Calculated properties

ωB97X-D3(BJ) run on saddle point for the gas-phase SiHFI2 + HF → SiF2I2 + H2 protonolysis reaction, on the singlet potential energy surface finished: length of the forming H–H bond = 0.99 angstrom, forming H···H Mayer bond order = 0.41
DFT (PBEsol) run on Σ3 (111)[1-10] symmetric tilt grain-boundary diffusion of the substitutional Zn–vacancy pair, vacancy on Ni sites, in CsCl-type NiAl (remark: not checked against measurements; a lower path may exist) finished: migration energy along [1-10] = 2.52 eV, migration energy along [11-2] = 2.52 eV, minimum migration barrier over directions, relative to the bulk value = -0.15 eV, migration barrier in the easiest direction minus the bulk's, plus the segregation energy = -0.83 eV
PBEsol on HSE06 geometries run on wurtzite AlN, defect pair of Ge on the Al site and S on the N site, charge -1, spin 1/2, about Cs symmetry, nucleus: Ge with 2 N at 2.00 Å, 1 S at 2.52 Å and 2 Al at 2.58 Å, part of the defect and with the most spin finished: germanium-73 quadrupole coupling constant (QCC) = 57.8 MHz, Voronoi spin population of the atom = 0.366 electrons
detailed balance with unit sticking on rev-vdW-DF2 run on CH3CH2CH3 adsorbed on Al/Cu-terminated θ-CuAl2(101) (remark: this method missed its lab check on binding energies) finished: log10 of the desorption rate constant in s⁻¹ at 200 °C = 12.4, log10 of the desorption rate constant in s⁻¹ at 300 °C = 12.7, log10 of the desorption rate constant in s⁻¹ at 400 °C = 12.9
HSE06 ΔSCF on r2SCAN+rVV10 geometries run on pristine β-Ga2O3(010), Cl atom (bonded to 2 Ga of the surface) of reacted SiMe3Cl (split into C3H9Si (on O) and Cl (on Ga)), adsorption density 0.73 nm⁻² (remark: its lab check passed, but had no case like this; the surface is metastable, as it has a lower form; other products may be lower) finished: Cl 2p3/2 binding energy (referenced to the vacuum level of the adsorbate-free surface, calibrated to one measured line) = 205.37 eV
PW6B95-D3(BJ)//ωB97X-D3(BJ) run on the reactant complex of the gas-phase ligand exchange NbH3Cp2 + Al(CH3)3 → NbH3(CH3)Cp + Al(CH3)2Cp, singlet (remark: not checked against measurements) finished: ΔH(298 K) relative to separated reactants = -74.8 kJ mol⁻¹
LAK ΔSCF on r2SCAN geometries run on amorphous Ga-Zn mixed oxide with a molar Ga-to-Zn ratio of 1:1, Zn atom (neighbours O at 2.02, 2.02 and 2.08 Å; H at 1.58 Å; nearest metal Ga at 2.84 Å; 1.58 Å from the defect) at interstitial H (charge -1; as H on metal; nearest metals Zn at 1.6 Å, Zn at 1.8 Å, Ga at 3.1 Å, Ga at 3.2 Å and Zn at 3.3 Å) (remark: not checked against measurements; a learned potential made the glass; usually not the lowest form at this charge; without the cell's charged background, about 0.2 eV higher per unit of positive charge) finished: Zn 2p chemical shift in binding energy, referenced to the average of all Zn sites in the defect-free film = 0.56 eV
G₀W₀@r2SCAN + r2SCAN+rVV10 relaxation energies run on Al4Sb3As [P-43m], interstitial Pt, an ordered alloy (remark: a lower state may be missing; spin-orbit coupling matters here, and is left out; less sure for a partly filled d or f shell; not converged with the cell's size; not checked against measurements) finished: (+1/0) defect level above the top of the valence band = 0.18 eV
RPBE//rev-vdW-DF2 run on the reaction WBr5(g) + 5/2 CH3OH(g) → W(s) + 5/2 HCHO(g) + 5 HBr(g) (remark: this method missed its lab check, putting depositions too far uphill) finished: electronic energy change of the reaction, ΔE = 3.46 eV, Gibbs reaction energy at 200 °C, all gases at 1 bar each = 0.20 eV, Gibbs reaction energy at 300 °C, all gases at 1 bar each = -0.32 eV, Gibbs reaction energy at 400 °C, all gases at 1 bar each = -0.85 eV
DFT (r2SCAN) run on amorphous In-Zn oxide (In:Zn = 1:2), O atom (bonded to 1 In and 3 Zn; 3.96 Å from the defect) at interstitial H (charge -1; as a hydroxyl; nearest metals Zn at 2.3 Å, Zn at 2.4 Å, In at 2.8 Å, Zn at 3.0 Å and In at 3.0 Å) (remark: not checked against measurements; a learned potential made the glass; it may ionize in a larger cell; metals trap two of the electrons, and in HSE06 such forms are almost never as stable as charge +1; without the cell's charged background, about 0.2 eV higher per unit of positive charge; with the core hole its sign may differ) finished: initial-state O 1s core-level shift (CLS) from the mean O binding energy in the defect-free film = 0.42 eV, O 1s BE shift (initial state only, same atom, defective minus pristine) = 0.06 eV
r2SCAN+rVV10 run on an NbOI2-type monolayer of TiOI2, in a form with the cell's two metals shifted opposite ways, on the polar form's lattice (remark: not checked against measurements) finished: total energy minus that of the polar form = 4.05 meV per 8-atom cell
r2SCAN+rVV10 run on fivefold site on the (01-12) surface of GaF3, reaction Ga* + 3 F* + 2 Hdmae(g) → Ga vacancy + GaF(dmae)2(g) + 2 HF(g) (dmae = 2-dimethylaminoethoxide) at a top Ga atom (originally bonded to 5 F), surface unit cell of 2.01 nm² (remark: this method missed its lab check on which materials etch) finished: overall reaction energy, normalized per atom removed = 3.30 eV